DFT results

PBE0-D3(BJ)//ωB97X-D3(BJ) predicts that electron-impact ion-pair formation from gas-phase HfCl₄(AsH₃) producing HfCl₄⁻ and AsH₃⁺ (remark: not checked against measurements) has a thermochemical threshold Eth(0 K) of 8.90 eV.

PBE0-D3(BJ)//ωB97X-D3(BJ) predicts that the gas-phase dissociative electron attachment e⁻ + SeH(OiPr) → Se(OiPr)⁻ + H (remark: not checked against measurements) has a thermochemical threshold Eth(0 K) of 1.10 eV.

CCSD(T)//ωB97X-D3(BJ) gives the gas-phase dissociative ionization e⁻ + CFBrI → CBrI + F⁺ + 2 e⁻ (remark: not checked against measurements) a thermochemical threshold Eth(0 K) of 21.49 eV.

r2SCAN-D4//ωB97X-D3(BJ) gives the gas-phase ion-pair formation e⁻ + InMe(NEt2) → InMe⁻ + NEt2⁺ (rearranged) + e⁻ (remark: not checked against measurements) a thermochemical threshold Eth(0 K) of 6.01 eV.

PBE0-D3(BJ)//ωB97X-D3(BJ) gives gas-phase dissociative attachment (e + Ni(C₂H₄)(CO)₃ → C₂H₄ + Ni(CO)₃⁻) (remark: not checked against measurements) a thermochemical threshold Eth(0 K) of -0.51 eV.

CCSD(T)//ωB97X-D3(BJ) gives the electron-attachment-induced fragmentation of vapor-phase CHClI into CClI⁻ and neutral H (remark: not checked against measurements) a thermochemical threshold Eth(0 K) of 1.78 eV.

PBE0-D3(BJ)//ωB97X-D3(BJ) predicts that the dissociation of an isolated MoCl₃ molecule into MoCl₂ and Cl⁻ upon capture of a free electron (remark: not checked against measurements) has a thermochemical threshold Eth(0 K) of 0.43 eV.

PBE0-D3(BJ)//ωB97X-D3(BJ) gives dissociative electron ionisation of an isolated BBr molecule into B⁺, neutral Br and 2 outgoing electrons (remark: not checked against measurements) a thermochemical threshold Eth(0 K) of 13.05 eV.

ωB97M-V//ωB97X-D3(BJ) predicts that OAc⁻ formation via the gas-phase ion-pair process Al(OAc) + e → OAc⁻ + Al⁺ + e (remark: not checked against measurements) has a thermochemical threshold Eth(0 K) of 7.94 eV.

PBE0-D3(BJ)//ωB97X-D3(BJ) gives the gas-phase dissociative ionization e⁻ + B(CH2SiMe3)Cl2 → BCl2 + CH2SiMe3⁺ (rearranged) + 2 e⁻ (remark: not checked against measurements) a thermochemical threshold Eth(0 K) of 10.93 eV.

CCSD(T)//ωB97X-D3(BJ) gives the gas-phase electron-impact dissociative ionization e + BH₂Br → BH₂⁺ + Br + 2e (remark: not checked against measurements) a thermochemical threshold Eth(0 K) of 12.73 eV.

CCSD(T)//ωB97X-D3(BJ) gives the gas-phase dissociative ionization e⁻ + PH2I → PH2⁺ + I + 2 e⁻ (remark: not checked against measurements) a thermochemical threshold Eth(0 K) of 11.85 eV.

CCSD(T)//ωB97X-D3(BJ) predicts that the gas-phase ion-pair formation e⁻ + Sn(O)Me → SnO⁻ + CH3⁺ + e⁻ (remark: not checked against measurements) has a thermochemical threshold Eth(0 K) of 9.59 eV.

r2SCAN-D4//ωB97X-D3(BJ) predicts that the gas-phase negative-ion formation process PH + e⁻ → H + P⁻ (remark: not checked against measurements) has a thermochemical threshold Eth(0 K) of 2.34 eV.

CCSD(T)//ωB97X-D3(BJ) predicts that the gas-phase dissociative ionization e⁻ + GaMe2(NCO) → GaMe(NCO)⁺ + CH3 + 2 e⁻ (remark: not checked against measurements) has a thermochemical threshold Eth(0 K) of 10.22 eV.

CCSD(T)//ωB97X-D3(BJ) predicts that Br⁺ fragment ion production via e⁻ + IrBr₃ → IrBr₂ + Br⁺ + 2e⁻ in the gas phase (remark: not checked against measurements) has a thermochemical threshold Eth(0 K) of 13.68 eV.

ωB97M-V//ωB97X-D3(BJ) gives the gas-phase dissociative ionization e⁻ + CuCp(OH) → Cu(OH)⁺ + Cp + 2 e⁻ (remark: not checked against measurements) a thermochemical threshold Eth(0 K) of 11.27 eV.

ωB97M-V//ωB97X-D3(BJ) predicts that the electron-induced dipolar dissociation of gaseous FeF(CO)₂ into F⁻ and Fe(CO)₂⁺ (remark: not checked against measurements; a ground state's spin is unsure) has a thermochemical threshold Eth(0 K) of 8.04 eV.

ωB97M-V//ωB97X-D3(BJ) predicts that electron ionization of gaseous Rh(OH)₂ with neutral loss of Rh(OH) to leave OH⁺ and 2 free electrons (remark: not checked against measurements) has a thermochemical threshold Eth(0 K) of 16.20 eV.

ωB97M-V//ωB97X-D3(BJ) gives the electron-induced ionization and fragmentation of an isolated Co(O₂CH) molecule into atomic cobalt and a rearranged O₂CH⁺ ion (2 outgoing electrons) (remark: not checked against measurements) a thermochemical threshold Eth(0 K) of 11.64 eV.

CCSD(T)//ωB97X-D3(BJ) predicts that the gas-phase ion-pair formation e⁻ + MoOBr3 → MoOBr2⁺ + Br⁻ + e⁻ (remark: not checked against measurements; some of this molecule's thresholds have a large triples correction) has a thermochemical threshold Eth(0 K) of 8.41 eV.

B2GP-PLYP-D3(BJ)//ωB97X-D3(BJ) predicts that electron-impact ion-pair formation from gas-phase Pd(CO)₃ producing Pd(CO)₂⁻ and CO⁺ (remark: not checked against measurements) has a thermochemical threshold Eth(0 K) of 14.33 eV.

ωB97M-V//ωB97X-D3(BJ) predicts that the gas-phase dissociative ionization e⁻ + Mo(NtBu)(NMe2) → Mo(NMe2)⁺ + NtBu + 2 e⁻ (remark: not checked against measurements) has a thermochemical threshold Eth(0 K) of 10.74 eV.

B2GP-PLYP-D3(BJ)//ωB97X-D3(BJ) gives the electron-induced fragmentation of gas-phase MoF into F⁺, a neutral molybdenum atom and 2 outgoing electrons (remark: not checked against measurements) a thermochemical threshold Eth(0 K) of 22.20 eV.